Simulation summary

MoP (space group I4₁md)
functional: r2SCAN
plasma frequency: 4.59 eV
rms Fermi velocity: 4.35 ×10⁵ m/s
resistivity times mean free path: 11.1 ×10⁻¹⁶ Ω m²
lowest plasma frequency: 4.44 eV
highest plasma frequency: 4.86 eV
resistivity times mean free path along best axis: 9.45 ×10⁻¹⁶ Ω m²

Mn₂CuSnGe (space group Pmma)
functional: r2SCAN
plasma frequency: 2.98 eV
rms Fermi velocity: 3.70 ×10⁵ m/s
resistivity times mean free path: 22.4 ×10⁻¹⁶ Ω m²
lowest plasma frequency: 1.99 eV
highest plasma frequency: 3.65 eV
resistivity times mean free path along best axis: 17.7 ×10⁻¹⁶ Ω m²